Computed values

Calculations on Sc2Sr3Si3O12 in Ia-3d with r²SCAN yield a total magnetic moment per atom of 0.00 Bohr magnetons per atom.

With r²SCAN, we obtain for Mg2NbNiB4 in R-3m a shear modulus of 118 GPa and a modulus of elasticity in tension of 281 GPa.